r²SCAN run on In replacing Hf near the interface of an amorphous HfO2 layer on amorphous In3GaZn2O8, 2.1 Å into the amorphous HfO2 from interface 2, at a site bonded to 7 O (remark: one site in one model; shallow levels aren't counted) finished: stable charge with the Fermi level at the VBM of amorphous In3GaZn2O8 = 1 e, stable charge with the Fermi level at the CBM of amorphous In3GaZn2O8 = -1 e